First-principles data

When a C_i center in HfB2 [P6/mmm] (CH4 and H2 partial pressures of 1 bar each, compound formation neglected) is calculated with r2SCAN+rVV10 on rescaled r2SCAN geometries (remark: not checked against measurements), the base-10 logarithm of the solid solubility of carbon at 100 °C in atoms per matrix atom is -78.8, the base-10 logarithm of the solid solubility of carbon at 400 °C in atoms per matrix atom is -41.4 and the base-10 logarithm of the solid solubility of carbon at 800 °C in atoms per matrix atom is -23.8.